With optB88-vdW//rev-vdW-DF2, we obtain for the reaction CH4* → CH3* + H* on Ru(10-11) (remark: the same calculation in rev-vdW-DF2 missed its lab check) a forward activation barrier from the adsorbed reactant of 0.63 eV and a transition-state energy relative to the gas-phase reactant of 0.42 eV.
Calculations on CH3NCH* → CH3N* + CH* on Mo(110) with RPBE//rev-vdW-DF2 yield a forward activation barrier from the adsorbed reactant of 0.79 eV.